| Formula | Space group | Case | Theory | Remark | Result |
|---|---|---|---|---|---|
| monoclinic BaAg2SiS2Te2 | C2, No. 5 | - | r2SCAN+SOC | doubtful: it includes the strain energy of another functional's geometry | formation energy from the elements -0.84 eV atom⁻¹ |
| hexagonal Sc3RhNi2Sn3(10-10) slab | P-62m, No. 189 | 12.6 Å thick film | BEEF-vdW | - | near-Fermi-level density of states (DOS, window half-width ≈ 0.2 eV) 0.634 states/eV per atom |
| NbMo2ReS8 | Pmm2 | N substituting for S (next to 1 Mo and 2 Nb), 1 in 16 | r2SCAN+D3(BJ) | - | a 3.217 Å; lattice parameter b 11.99 Å; unit-cell parameter c 5.533 Å; ⟨d⟩ from the doped site to its 3 NNs 1.991 Å; per-atom volume change ΔV/V0 -0.676 % |
| chalcopyrite CdGeAs2 | - | Na_Ge center, substituted fraction x = 1/8 | DFT (r2SCAN) | - | a 5.966 Å; unit-cell parameter c 11.61 Å; ⟨d⟩ from the doped site to its 4 NNs 2.730 Å; per-atom volume change ΔV/V0 2.107 % |
| rhombohedral ZrNb3C3 | R3m, No. 160 | Va_Zr^{0} center, simulation box of 28 atoms | DFT (r2SCAN) | - | avg. 1NN radial relaxation around the defect (+ outward, − inward) 0.012 Å; largest displacement of a host atom 0.125 Å |
| LiLuSTe | P3m1 | - | r2SCAN+D3(BJ)+SOC | - | computed smallest valence-to-conduction band gap at the same k-point 2.685 eV |
| alpha-Na2UO4 | - | N_O center (5-fold site), 12.5% N-doped | DFT (r2SCAN) | doubtful | total magnetic moment per cell 1 Bohr magnetons |
| Ti2In3 | P4/m | (100) surface, 10.1 Å film | HSEsol | doubtful: it includes the strain energy of another functional's geometry | surface energy 1.48 J m⁻² |
| tetragonal Si2C | I-4m2, No. 119 | Ga_Si center (next to 4 C), substituted fraction x = 1/20 | PBEsol+SOC | - | near-Fermi-level density of states (DOS, window half-width ≈ 0.4 eV) 0.191 states/eV per atom |
| cubic VMnRuZn | F-43m, No. 216 | Al_Zn center, substituted fraction x = 1/8 | DFT (r2SCAN) | doubtful | substitution energy E_sub -0.93 eV |
| tetragonal HfMn2Pt9 | P4/mmm, No. 123 | Ag_Pt center (site 4 of 4), 5.56% Ag-doped | DFT (PBEsol) | - | near-Fermi-level density of states (DOS, window half-width ≈ 0.4 eV) 0.649 states/eV per atom; near-EF spin polarization 34.22 %; total magnetic moment per cell 16.93 Bohr magnetons; maximum local spin moment 3.838 Bohr magnetons |
| CdI2 | - | nanosheet | DFT (PBEsol) | - | conduction band minimum below the vacuum level 3.83 eV |
| CaCo2As2 | I4/mmm | (101) surface, 11.0 Å film | PET-OMat-S (machine-learned potential) | - | surface energy 0.88 J m⁻² |
| monoclinic CoVS3 | P2_1/m, No. 11 | - | r2SCAN+rVV10 | - | formation energy from the elements -0.90 eV atom⁻¹ |
| rhombohedral ZnNbF6 | R-3, No. 148 | Va_Nb^{0} center, 32-atom supercell, referenced to the pure elements | vdW-DF-C09 | doubtful: it includes the strain energy of another functional's geometry | ΔEf 7.97 eV |
| orthorhombic InGa2As2Sb(100) slab | Imm2, No. 44 | 4.2 Å thick film | DFT (PBEsol) | - | ionization energy 5.05 eV |